Task: estimate the r2SCAN meta-GGA result for an In atom (with a share of the trapped electrons; neighbours O at 2.15, 2.16, 2.22 and 2.31 Å; nearest metal In at 2.82 Å; 2.38 Å from the defect) at interstitial H (charge -1; as a hydroxyl; nearest metals Zn at 2.3 Å, In at 2.4 Å, In at 2.7 Å, In at 2.8 Å and In at 3.0 Å) in amorphous indium gallium zinc oxide with an atomic ratio of In:Ga:Zn = 3:1:2 (remark: not checked against measurements; a learned potential made the glass; metals trap two of the electrons, and in HSE06 such forms are almost never as stable as charge +1; includes a lasting rearrangement of the glass; without the cell's charged background, about 0.2 eV higher per unit of positive charge; with the core hole its sign may differ).
Answer: initial-state In 1s core-level shift (CLS) from the mean In binding energy in the defect-free film 0.51 eV and initial-state In 1s core-level binding energy shift relative to the same atom in the defect-free structure 0.81 eV

Task: estimate the r2SCAN meta-GGA result for oxygen-deficient antipolar Pbca Hf0.5Zr0.5O2 with cation fractions of 12.5% La and 6.25% Ge compensated by vacancies at 3.12% of the oxygen positions (σ = 0, single SQS configuration, Hf13Zr13La4Ge2O62) (remark: not checked against measurements).
Answer: energy relative to the polar orthorhombic Pca2_1 phase 7.2 meV per formula unit

Q: What does HSE06 (partly with r2SCAN force constants) + T-matrix and Boltzmann transport give for a Cu-for-C substitution in 3C-carborundum (F-43m) (net charge +3, off-centre Cu in the optimised geometry, akin to an interstitial with an adjacent vacancy, scattering by mobile carriers omitted) (remark: the same calculation in r2SCAN missed its lab check on dopants that give free carriers; the defect's scattering is probably a little low; may not be converged in the phonon mesh; rough, as it's largely extrapolated to long waves; from a small supercell, whose images affect the defect strongly)?
A: The lattice thermal conductivity κ_L (300 K, 1e21 defects/cm³) is 64.3 W/mK.

Task: estimate the LAK on r2SCAN geometries result for an O atom (bonded to 3 Ga; 3.39 Å from the defect) at interstitial H (charge -1; as a hydroxyl; nearest metals Zn at 2.2 Å, Ga at 2.5 Å, Ga at 2.7 Å, In at 2.8 Å and Ga at 3.0 Å) in amorphous In-Ga-Zn oxide (In:Ga:Zn = 1:3:2) (remark: such values missed their lab check; a learned potential made the glass; it may ionize in a larger cell; metals trap two of the electrons, and in HSE06 such forms are almost never as stable as charge +1; includes a lasting rearrangement of the glass).
Answer: nuclear quadrupole coupling constant C_Q of ¹⁷O 5.63 MHz

Task: estimate the r2SCAN+rVV10//rev-vdW-DF2 result for AlH2Cl(ads) → AlHCl(ads) + H(ads) on the Cu(111) surface (remark: this method puts whole depositions too far uphill).
Answer: ΔE of reaction with adsorbates at infinite separation -0.12 eV

Task: estimate the LAK on r2SCAN geometries result for an O atom (neighbours Ga at 1.85 Å (which has 3 O), Zn at 2.04 Å (4 O), Ga at 2.09 Å (5 O), In at 2.21 Å (5 O); 2.8 Å from the defect) at an O vacancy (charge +1; the missing O was bonded to 1 In, 1 Ga and 2 Zn; nearest metals Ga at 1.7 Å, Zn at 2.3 Å, In at 2.4 Å, Zn at 2.5 Å and Zn at 3.3 Å) in amorphous indium gallium zinc oxide with an atomic ratio of In:Ga:Zn = 4:1:1 (remark: a learned potential made the glass; it may ionize in a larger cell; this form is never the stable one in HSE06).
Answer: site-projected s spin magnetisation (PAW sphere) 0.005 electrons and p-projected spin density integrated over the atomic PAW sphere 0.046 electrons

Task: estimate the optB88-vdW on rev-vdW-DF2 geometries result for an ordered monolayer of the alkyne C14H26 (R-C≡CH → RCC* + ½ H2, R = dodecyl) on bare TiN(100) (3.2 molecules per nm², 2 per cell) (remark: not checked against measurements).
Answer: per-molecule reaction energy ΔE_r (from the uncoated surface and gaseous reactant, ΔE_r < 0 favorable) -1.79 eV

Task: estimate the HSE06-D3(BJ)//r2SCAN+rVV10 with a ωB97M-V cluster correction result for the reaction GeCl4(g) → GeCl3* + Cl* (dissociative adsorption) at two bonded surface atoms (bare Ge and bare Ge) on otherwise H-terminated Ge(110) (periodic surface cell, 1.36 nm²) (remark: not checked against measurements).
Answer: binding energy before reaction (negative if bound) -0.52 eV and reaction energy relative to the separated reactants -2.40 eV

Task: estimate the HSE06-D3(BJ)//r2SCAN+rVV10 result for the reaction Ru(tmm)(CO)3 → Ru(tmm)(CO)2* + CO (Ru(tmm)(CO)3 = tricarbonyl(trimethylenemethane)ruthenium) at a full inhibitor layer of acetylacetone (enol) (bound by Hacac + NH2* → C5H7O2* + NH3; 3.4 per nm²), less one molecule per cell, on amorphous Si3N4 surface with 4.3 NH2 nm⁻² and 4.3 NH nm⁻² (simulation cell cross-section 1.16 nm²) (remark: not checked against measurements; its edge-sharing tetrahedra may be unusually reactive; one patch of a glass that a learned potential made; the slab has a lower form).
Answer: energy of the adsorbed products relative to the separated reactants 1.33 eV and overall energy change of reaction from isolated reactants to isolated products 1.53 eV

Q: What does LAK on r2SCAN geometries give for an O atom (bonded to 4 Zn at 1.91 to 1.98 Å) in amorphous indium zinc oxide with an atomic In:Zn ratio of 1:5 (pristine structure from quench run 2) (remark: such values missed their lab check; a learned potential made the glass; the sign means little, as η is near 1)?
A: The nuclear quadrupole coupling constant C_Q of ¹⁷O is -1.75 MHz.

Q: What does PBEsol ΔSCF on r2SCAN+rVV10 geometries give for an N atom (bonded to N, and to 2 Mo of the surface) of intact adsorbed N2O on (110) surface of molybdenum with a 2×1 superstructure of oxygen in threefold hollows at half-monolayer coverage (surface concentration Γ = 0.89 nm⁻²) (remark: at best metastable, as a reacted form is lower)?
A: The N 1s XPS peak position on a Fermi-referenced binding-energy scale calibrated with one measured line is 397.48 eV.

Task: estimate the transition-state theory on rev-vdW-DF2//r2SCAN+rVV10 result for the reaction O-H* + Ru(PhEt)(Et-chd) → O-Ru(PhEt)(Et-chd·H)* (Ru(PhEt)(Et-chd) = (1-ethyl-1,4-cyclohexadiene)(ethylbenzene)ruthenium) on Cu2O(100) with 5.6×10¹⁴ cm⁻² bridging OH (copper native oxide model) (in-plane cell area 1.43 nm², pressure of the gas 10 Pa) (remark: this method missed its lab check on sticking probabilities; a lower path may exist; crowded by its periodic images; the product can fall back, so it assumes a further step that takes 1 s).
Answer: log10(r_net / s⁻¹) per site at 150 °C, competing reactions neglected -15.6, log10(r_net / s⁻¹) per site at 250 °C, competing reactions neglected -15.7, log10(r_net / s⁻¹) per site at 350 °C, competing reactions neglected -15.7 and log10(r_net / s⁻¹) per site at 450 °C, competing reactions neglected -15.7